{"formula": "La5RhSe4", "sg": "I4/mmm, #139", "xc": "r2SCAN+rVV10", "bulk elastic modulus [GPa]": 72}
{"formula": "SrIr2Ga9", "sg": "P6/mmm", "xc": "r2SCAN", "bulk elastic modulus [GPa]": 90}